Calculated properties

- TlPbSe2 (space group #166): rev-vdW-DF2 density ρ 8.27 g/cm³, energy above the lowest-energy combination of other phases 32 meV atom⁻¹, DOS at the Fermi level 0.63 per eV per atom
- KZrS2F (space group #62): r2SCAN+rVV10 shear modulus G 15 GPa, tensile modulus 42 GPa
- SrH4P2O6 (space group #2), (1 -1 1) slab: r2SCAN+rVV10 surface formation energy 0.40 J/m²
- Pr5Sn3 (space group #193): r2SCAN (remark: 4f levels left out) theoretical Eg 0.00 eV
- Co8H (space group #164): r2SCAN maximum local magnetic moment 1.98 μ_B, magnetisation μ0M 1.87 T, absolute value of the spin polarization at EF 65 %, energy of the lowest non-ferromagnetic order relative to the ferromagnetic state 141 meV per magnetic atom
- IrIn5 (space group I4/mcm): r2SCAN+rVV10 magnetic moment per atom 0.00 μB per atom
- NaFeAlH6 (space group F-43m): r2SCAN ΔEf -0.08 eV atom⁻¹
- YScSi2O7 (space group #13): diffusion Monte Carlo on cohesion (with LDA's fixed nodes) DMC cohesive energy 6.933 eV atom⁻¹
- Mg4Rh3Ag (space group R-3m), (11-20) surface: r2SCAN workfunction 4.16 eV
- LiAlGeS4 (space group #82): AFQMC on cohesion (against r2SCAN) AFQMC correction to E_coh 0.11 eV atom⁻¹
- NaSrYH6 (space group #143): r2SCAN ΔEf -0.60 eV atom⁻¹
- Ba2Cu2NbF12 (space group #2): r2SCAN+U average volume per atom 14.0 Å3/atom
- Cr4Al (space group #87): the RPA on the volume (on r2SCAN's orbitals) RPA equilibrium volume 12.70 Å3/atom
- NaIO3 (space group #160): r2SCAN magnetic moment per atom 0.00 μB per atom
- Ba3Rh (space group Immm): r2SCAN K0 12 GPa
- Ti3TaIn2N2 (space group P3m1), (10-12) surface: r2SCAN surface formation energy 1.66 J/m²
- MnAu (space group P4/mmm), (112) surface: r2SCAN workfunction 4.14 eV
- fluorite-type PtGa2 (space group Fm-3m): HSE06 theoretical Eg 0.00 eV [expt.: band gap = 0 eV (CaF2 type, a metal, no gap)]
- Sc3Cu2Ga (space group #164), (11-20) slab: r2SCAN surface formation energy 1.39 J/m²
- ZnGaAlTe4 (space group I-4): r2SCAN shear modulus G 22 GPa, tensile modulus 54 GPa
- Sr2MgH6 (space group #164): r2SCAN ΔEf -0.54 eV atom⁻¹
- FeCoB (space group #46): r2SCAN ΔEf -0.23 eV atom⁻¹
- CuSbSe (space group #60): r2SCAN K0 58 GPa
- Zr5Bi (space group #155): r2SCAN shear modulus G 44 GPa, tensile modulus 114 GPa